Tl2SnZn2Te4 (space group C2/m), on the lattice of Cs2SnZn2Te4 by DFT (r2SCAN) -> computed band gap Eg 0.79 eV
HfV2Al2In2 (space group Imm2) by hybrid DFT (HSE06) -> computed band gap Eg 0.00 eV
BaZnPH (space group P3m1, no. 156) by hybrid DFT (HSE06) -> computed band gap Eg 2.15 eV
Ag3AuS2 (space group R32) by HLE16 -> computed band gap Eg 2.11 eV
Cs2LiBiCl6 (space group Fm-3m) by DFT (LDA) -> computed band gap Eg 3.46 eV
BaSrCrTaO₆ (space group F4̄3m, no. 216), at 8 GPa by hybrid DFT (HSE06) (remark: not the ground state) -> computed band gap Eg 3.57 eV
TaIrRhAl (space group I-4m2) by optB88-vdW -> computed band gap Eg 0.00 eV
Cu₂HgSiSTe₂Se (space group Cm, no. 8) by PBEsol+D3 (remark: doubtful: the gap is so narrow that the bands may be crossed or inverted) -> computed band gap Eg 0.11 eV
CaRuCu2 (space group R3m) by DFT (PBEsol) -> computed band gap Eg 0.00 eV
magnesium aluminum gallium selenide Mg₃AlGaSe₆ (space group R3m, no. 160), ε_[11̄00] = +1.5%, uniaxial by HSE06+D3(BJ) -> computed band gap Eg 0.60 eV
potassium lithium antimonide K₂LiSb (space group F4̄3m, no. 216) by DFT (PBEsol) -> computed band gap Eg 1.17 eV
Cd₅SSe₃Te (space group I4mm, no. 107) by hybrid DFT (HSE06) -> computed band gap Eg 0.00 eV
vanadium diantimonide (space group I4/mcm, no. 140), biaxially strained by -1% in the (110) plane by HISS -> computed band gap Eg 0.00 eV
In₃GaTe₂Se₂ (space group R3m, no. 160), sheared by +2.25% between the [11̄00] and [112̄0] axes by HSE06+D3(BJ) -> computed band gap Eg 0.52 eV
indium gallium aluminum antimonide In₂GaAlSb₄ (space group Pm, no. 6) by HSEsol -> computed band gap Eg 0.36 eV
Pb₂F₂ClBr (space group P4mm, no. 99) by M11 -> computed band gap Eg 9.02 eV